r2SCAN run on Ga3AuCu12 [#123] finished: width of hyperbolic range = 0.00 eV, mean interband ε2 from 800 to 2500 nm = 32
r2SCAN run on AlIn2Ag4 [#8] finished: width of hyperbolic range = 0.00 eV, mean interband ε2 from 800 to 2500 nm = 54
r2SCAN run on Sr2Ag3InAl4 [P-4m2] finished: width of hyperbolic range = 0.00 eV, mean interband ε2 from 800 to 2500 nm = 31
r2SCAN run on Zn4Ni5Mo [#123] finished: width of hyperbolic range = 0.00 eV, mean interband ε2 from 800 to 2500 nm = 45
r2SCAN run on Al2Au2Ba [#15] finished: width of hyperbolic range = 0.00 eV, mean interband ε2 from 800 to 2500 nm = 33
r2SCAN run on MnNi3Al4 [P4/mmm] finished: width of hyperbolic range = 0.00 eV, mean interband ε2 from 800 to 2500 nm = 28
r2SCAN run on SnSr2Ge2 [#127] finished: width of hyperbolic range = 0.00 eV, mean interband ε2 from 800 to 2500 nm = 23
r2SCAN run on SnSc8S4 [#87] finished: width of hyperbolic range = 0.00 eV, mean interband ε2 from 800 to 2500 nm = 36
r2SCAN run on Ag3La2Sr [#123] finished: width of hyperbolic range = 0.00 eV, mean interband ε2 from 800 to 2500 nm = 26
r2SCAN run on Sn2Au4CuSr [#166] finished: width of hyperbolic range = 0.30 eV, mean interband ε2 from 800 to 2500 nm = 39
r2SCAN run on Rh3LaSb [#74] finished: width of hyperbolic range = 0.00 eV, mean interband ε2 from 800 to 2500 nm = 43
r2SCAN run on In2Mg2Ca3 [#71] finished: width of hyperbolic range = 0.26 eV, mean interband ε2 from 800 to 2500 nm = 33
r2SCAN run on ZnNi3 [#12] finished: width of hyperbolic range = 0.00 eV, mean interband ε2 from 800 to 2500 nm = 37
r2SCAN run on Ga4Pd3RhSr2 [#115] finished: width of hyperbolic range = 0.00 eV, mean interband ε2 from 800 to 2500 nm = 49
r2SCAN run on IrRh4Ti [#65] finished: width of hyperbolic range = 0.00 eV, mean interband ε2 from 800 to 2500 nm = 80
r2SCAN run on Zn7Sc2 [#63] finished: width of hyperbolic range = 0.00 eV, mean interband ε2 from 800 to 2500 nm = 50
r2SCAN run on SnGaCa2 [#38] finished: width of hyperbolic range = 0.44 eV, mean interband ε2 from 800 to 2500 nm = 8.8
r2SCAN run on Sr2ScPd7P3 [I-4m2] finished: width of hyperbolic range = 0.18 eV, mean interband ε2 from 800 to 2500 nm = 31
r2SCAN run on Zn4AgPt3Sr2 [#115] finished: width of hyperbolic range = 0.00 eV, mean interband ε2 from 800 to 2500 nm = 38
r2SCAN run on InGa2Al2 [C2/m] finished: width of hyperbolic range = 0.00 eV, mean interband ε2 from 800 to 2500 nm = 64
r²SCAN+rVV10 run on Bi4InBa2 [#139] finished: width of hyperbolic range = 0.20 eV, mean interband ε2 from 800 to 2500 nm = 27
r2SCAN run on Sc6CoAl2 [P-62m] finished: width of hyperbolic range = 0.00 eV, mean interband ε2 from 800 to 2500 nm = 30
r2SCAN run on Zr10GeSb6 [#162] finished: width of hyperbolic range = 0.00 eV, mean interband ε2 from 800 to 2500 nm = 39
r2SCAN run on Rh4Cr [#139] finished: width of hyperbolic range = 0.00 eV, mean interband ε2 from 800 to 2500 nm = 99